Simulation summary

* Ru [P6_3/mmc], substitutional-interstitial Cu-O pair (Cu on the Ru site), 96-site supercell, 2.83 Å apart, sharing 3 host neighbours, O beside 4 Ru: r2SCAN meta-GGA nearest O–Ru separation 1.87 Å